First-principles data

RuLiC2O6 in R-3 by rMS-RPBEl => net spin moment 0.10 μ_B/atom
manganese iron silicide (MnFe2Si3) in Cmmm, on the lattice of MnFe2Ge3 by BEEF-vdW => net spin moment 0.79 μ_B/atom
cubic MnCsCl3 by PBEsol+SOC => net spin moment 0.00 μ_B/atom
SbNiF6 in R-3, at 6 GPa by TM => net spin moment 0.15 μ_B/atom